Calculated properties

Within HSE06 on r2SCAN+rVV10 geometries, layered hexagonal phase of Zn0.67Mg0.33O with hafnium on 4.17% of the cation sites and a compensating cation-vacancy concentration of 4.17% of those sites, constrained to stay flat (zero pressure, one Zn28Mg16Hf2O48 SQS) (remark: not checked against measurements) is found to have a highest occupied level relative to that of the wurtzite phase, aligned at the anions of 0.08 eV and a conduction band minimum relative to that of the wurtzite phase, anion-aligned of 0.07 eV. Within HSE06 on r2SCAN+rVV10 geometries, sphalerite-type GaN with Be and Si occupying 8.33% and 8.33% of the cation sublattice, respectively (zero pressure, one Ga40Be4Si4N48 SQS) (remark: not checked against measurements) is found to have a highest occupied level relative to that of the wurtzite phase, aligned at the anions of -0.19 eV and a conduction band minimum relative to that of the wurtzite phase, anion-aligned of -0.15 eV. Within HSE06 on r2SCAN+rVV10 geometries, rock-salt AlN co-doped with 25 at.% Be and 25 at.% Ge (cation basis) (zero pressure, one Al24Be12Ge12N48 SQS) (remark: not checked against measurements) is found to have a highest occupied level relative to that of the wurtzite phase, aligned at the anions of 0.00 eV and a conduction band minimum relative to that of the wurtzite phase, anion-aligned of -0.78 eV. Within HSE06 on r2SCAN+rVV10 geometries, layered hexagonal phase of Zn0.67Mg0.33O with zirconium on 4.17% of the cation sites and a compensating cation-vacancy concentration of 4.17% of those sites, constrained to stay flat (zero pressure, one Zn28Mg16Zr2O48 SQS) (remark: not checked against measurements) is found to have a highest occupied level relative to that of the wurtzite phase, aligned at the anions of 0.08 eV and a conduction band minimum relative to that of the wurtzite phase, anion-aligned of 0.07 eV. Mg/V co-substituted AlN in the layered hexagonal phase, kept flat, with cation-site fractions of 8.33% and 4.17%, respectively (zero pressure, one Al42Mg4V2N48 SQS) was studied in HSE06 on r2SCAN+rVV10 geometries (remark: not checked against measurements), where its highest occupied level relative to that of the wurtzite phase, aligned at the anions equals 0.98 eV and its conduction band minimum relative to that of the wurtzite phase, anion-aligned equals -0.41 eV. Within HSE06 on r2SCAN+rVV10 geometries, rock salt GaN with Ca on 4.17% of the cation sites and Sn on 4.17% of the cation sites (stress-free, one quasi-random Ga44Ca2Sn2N48 cell) (remark: not checked against measurements) is found to have a highest occupied level relative to that of the wurtzite phase, aligned at the anions of 0.14 eV and a conduction band minimum relative to that of the wurtzite phase, anion-aligned of -1.11 eV.